A surface W atom (bonded to H and 10 W, and to C of the adsorbate; level with the adsorbate-free surface's top heavy atom; one of 4 alike) beside reacted InMe3 (split into CH3In (on W) and 2 × CH3 (on W)) on bare W(110) (coverage 0.88 per nm²) was studied in r²SCAN+rVV10 (remark: other products may be lower), where its bond length d(W-H) equals 2.21 Å, its shortest W-W bond distance equals 2.70 Å, its maximum bond distance r_max(W–W) equals 3.15 Å and its W–C bond length to the adsorbate equals 2.42 Å.